Simulation summary

* Sr2Pd4InSn3 (space group P-4m2): r²SCAN reflectivity (450 nm) 45 %, reflectivity (550 nm) 68 %, reflectivity (633 nm) 73 %, reflectivity (650 nm) 73 %